First-principles data

| crystal | space group | system | theory | calculated electronic band gap [eV] |
|---|---|---|---|---|
| RuCo3Ge2Si2 | Cm | -3% biaxial strain in the (001) plane, other dimensions held | optB86b-vdW | 0.00 |